DFT results

With DFT-HSE06, we obtain for TaRuRh2 (space group P4/mmm) a density of states within about 0.4 eV of the Fermi level of 0.495 states/eV per atom. Calculations on As_S (site 5 of 8) in trigonal TiSnPt2S8 (space group P3m1) (1 of 32 replaced) with optPBE-vdW yield a calculated gap between filled and empty levels of 0.000 eV. With SevenNet-0 (machine-learned potential), we obtain for rhombohedral Os7Ru2As6 (space group R3) a volume of 16 Å³ per atom. Calculations on Sc2IrNi3 (space group R-3m) with DFT-r2SCAN yield a lattice constant a of 4.836 Å and a lattice constant c of 12.59 Å.